DFT results

DFT-r2SCAN gives GaIrNiTi (space group I4̄m2, No. 119) a bare intraband plasma frequency ħω_p of 1.96 eV, a lowest of the three principal unscreened plasma energies of 1.60 eV, an energy of the lowest-lying plasmon of 17.14 eV, an opaque-surface solar absorptance α_sol of 44 %, a T_lum (film thickness 10 nm) of 15 % and an energy width ΔE of the hyperbolic window of 0.00 eV.
DFT-r2SCAN gives LaGeSi (space group Imma) a bare intraband plasma frequency ħω_p of 4.70 eV, a lowest of the three principal unscreened plasma energies of 4.64 eV, an energy of the lowest-lying plasmon of 14.25 eV, a plasmonic figure of merit −ε′/ε″ at 633 nm of 0.30, an opaque-surface solar absorptance α_sol of 39 % and a T_lum (film thickness 10 nm) of 29 %.
DFT-r2SCAN gives Pd₂Mg₃Y₂ (space group C2/m, No. 12) a bare intraband plasma frequency ħω_p of 4.20 eV, a lowest of the three principal unscreened plasma energies of 3.43 eV, an energy of the lowest-lying plasmon of 10.82 eV, a plasmonic figure of merit −ε′/ε″ at 633 nm of 0.90, an opaque-surface solar absorptance α_sol of 32 % and a T_lum (film thickness 10 nm) of 39 %.
r2SCAN+rVV10 predicts that MoTa₂S₆ (space group C2/m, No. 12) has a bare intraband plasma frequency ħω_p of 1.54 eV, a lowest of the three principal unscreened plasma energies of 0.87 eV, an energy of the lowest-lying plasmon of 21.77 eV, an opaque-surface solar absorptance α_sol of 64 %, a T_lum (film thickness 10 nm) of 32 % and an energy width ΔE of the hyperbolic window of 0.30 eV.
DFT-r2SCAN predicts that PtIrCa₆Sr₂ (space group Fm3̄m, No. 225) has a bare intraband plasma frequency ħω_p of 3.39 eV, an energy of the lowest-lying plasmon of 5.62 eV, a plasmonic figure of merit −ε′/ε″ at 633 nm of 0.40, an opaque-surface solar absorptance α_sol of 42 %, a T_lum (film thickness 10 nm) of 45 % and an average interband ε₂ between 800 and 2500 nm of 26.
DFT-r2SCAN gives AlGaSc (space group Pnma, No. 62) a bare intraband plasma frequency ħω_p of 3.48 eV, a lowest of the three principal unscreened plasma energies of 3.18 eV, an energy of the lowest-lying plasmon of 14.75 eV, an opaque-surface solar absorptance α_sol of 44 %, a T_lum (film thickness 10 nm) of 23 % and an energy width ΔE of the hyperbolic window of 0.00 eV.
DFT-r2SCAN predicts that ZnAgLaGe₂ (space group I4̄m2, No. 119) has a bare intraband plasma frequency ħω_p of 4.32 eV, a lowest of the three principal unscreened plasma energies of 3.88 eV, an energy of the lowest-lying plasmon of 13.51 eV, an opaque-surface solar absorptance α_sol of 46 %, a T_lum (film thickness 10 nm) of 24 % and an energy width ΔE of the hyperbolic window of 0.00 eV.
DFT-r2SCAN predicts that CuIr₂La₂Si₃ (space group Amm2, No. 38) has a bare intraband plasma frequency ħω_p of 3.14 eV, a lowest of the three principal unscreened plasma energies of 2.35 eV, an energy of the lowest-lying plasmon of 15.12 eV, an opaque-surface solar absorptance α_sol of 51 %, a T_lum (film thickness 10 nm) of 27 % and an energy width ΔE of the hyperbolic window of 0.00 eV.
r2SCAN+rVV10 predicts that Hf3Te4 (space group P63/m) has a bare intraband plasma frequency ħω_p of 1.90 eV, a lowest of the three principal unscreened plasma energies of 1.41 eV, an energy of the lowest-lying plasmon of 17.87 eV, an opaque-surface solar absorptance α_sol of 58 %, a T_lum (film thickness 10 nm) of 45 % and an energy width ΔE of the hyperbolic window of 0.00 eV.
r2SCAN+rVV10 gives La7Bi3N2 (space group I4/mmm) a bare intraband plasma frequency ħω_p of 3.21 eV, a lowest of the three principal unscreened plasma energies of 1.43 eV, an energy of the lowest-lying plasmon of 10.97 eV, an opaque-surface solar absorptance α_sol of 54 %, a T_lum (film thickness 10 nm) of 45 % and an energy width ΔE of the hyperbolic window of 0.00 eV.
r2SCAN+rVV10 predicts that CoLa₄Sb₂ (space group I4/mmm, No. 139) has a bare intraband plasma frequency ħω_p of 2.50 eV, an energy of the lowest-lying plasmon of 11.03 eV, an opaque-surface solar absorptance α_sol of 55 %, a T_lum (film thickness 10 nm) of 35 %, an energy width ΔE of the hyperbolic window of 0.00 eV and an average interband ε₂ between 800 and 2500 nm of 22.
DFT-r2SCAN gives PbCuY (space group P6₃mc, No. 186) a bare intraband plasma frequency ħω_p of 1.94 eV, a lowest of the three principal unscreened plasma energies of 1.31 eV, an energy of the lowest-lying plasmon of 13.21 eV, an opaque-surface solar absorptance α_sol of 48 %, a T_lum (film thickness 10 nm) of 17 % and an energy width ΔE of the hyperbolic window of 0.00 eV.